Computed values

With r2SCAN+D3(BJ), we obtain for substitutional Mn on the Ge site in tetragonal GeS2 [P42/nmc] (1 in every 8 substituted) a calculated widest gap near the Fermi level of 0.368 eV and a calculated gap between filled and empty levels of 0.000 eV. When undoped GeS2 (amorphous) is measured, the optical gap is 3.07 eV.
Calculations on a neutral Ti-on-Hf antisite in Hf6TiN7 [R-3] (28-atom cell) with r2SCAN+SOC yield a density of states within about 0.4 eV of the Fermi level of 0.347 states/eV per atom.
Calculations on tetragonal GaAl4As2Sb3 [I-4m2] with r2SCAN+SOC (remark: doubtful: it includes the strain energy of another functional's geometry) yield a formation energy of -0.3 eV per atom.
Calculations on Au substituting for Pd in Ba4Pd3 [I-43d] (1 in 12) with DFT-r2SCAN yield a density of states within about 0.4 eV of the Fermi level of 0.575 states/eV per atom.
Calculations on a (110) slab of orthorhombic RuCo4Ni [Amm2] (4.3-Å-thick slab) with CHGNet 0.3.0 (machine-learned potential) yield a surface energy of 1.8 J/m².
Calculations on cubic Ti2C [Fd-3m] with LDA (VWN) yield a density of states within about 0.4 eV of the Fermi level of 0.556 states/eV per atom.
With MS1, we obtain for substitutional Bi on the Ta site (site 1 of 2) in trigonal Ta2TiSiC4 [P3m1] (1 in every 8 substituted) a density of states within about 0.4 eV of the Fermi level of 0.327 states/eV per atom.
Calculations on substitutional Ge on the In site (site 1 of 5) in triclinic In5AlP4Sb2 [P1] (1 in every 20 substituted) with DFT-PBEsol (remark: doubtful) yield a substitution energy of 0.5 eV.
With DFT-PBEsol, we obtain for tetragonal LaAgOSe [P4/nmm] an elastic constant C13 of 54.58 GPa, an elastic constant C33 of 87.32 GPa, an elastic constant C44 of 36.49 GPa, a Poisson's ratio (Hill average) of 0.287, a longitudinal speed of sound in a polycrystal of 4.169 km/s and a transverse speed of sound in a polycrystal of 2.277 km/s.
Calculations on substitutional Pb on the Tl site (6-fold site) in orthorhombic Nb2Tl5S4Cl9 [Immm] (1 in every 10 substituted) with DFT-PBEsol yield a substitution energy of 0.9 eV.
Calculations on a (010) slab of monoclinic AuAsTe4 [C2/m] (8.4-Å-thick slab) with MGGAC yield a calculated band gap of 0.0 eV.
Calculations on a (100) slab of tetragonal ZrNbGa [I4/mmm] (7.6-Å-thick slab) with HSE12s yield a density of states within about 0.2 eV of the Fermi level of 0.794 states/eV per atom.